DFT results

r2SCAN with HSE06 band edges predicts that V3Si deposited on GaAs(100) (remark: this method failed a lab check: a barrier's change between two contacts on one III–V crystal; this method failed a lab check: a barrier's change between two nitrides or other such compounds on Si or Ge) has an n-SBH of 0.67 eV and a p-SBH of 0.55 eV. r2SCAN with hybrid band edges predicts that the interface between a-Ta0.8Sc0.2O1.97N0.22 and 4H-SiC (remark: a learned potential made the glass; this method failed a lab check: barrier for electrons) has an electron injection barrier of 0.155 eV.